Q: What does hybrid DFT (HSE06) give for Ir on the Si site (IrSi) in β-trisilicon tetranitride (charge -1, spin 1, about Cs symmetry, nucleus: Ir with 5 N at 1.94 to 2.51 Å, part of the defect and with the most spin) (remark: transition-metal guests' couplings missed their lab check; the ground state is unsure; much of the isotropic part may be the PAW potential's error; the PAW potential made test molecules' isotropic parts too large; the orbital term is left out, and may be large; the isotropic part lacks core polarization; in a test radical the isotropic part was over 25% off the all-electron value)?
A: The principal value of A(¹⁹³Ir) with the smallest absolute value is -40.4 MHz, the intermediate-magnitude principal value of the ¹⁹³Ir hyperfine tensor is -42.2 MHz and the principal value of A(¹⁹³Ir) with the largest magnitude is -109 MHz.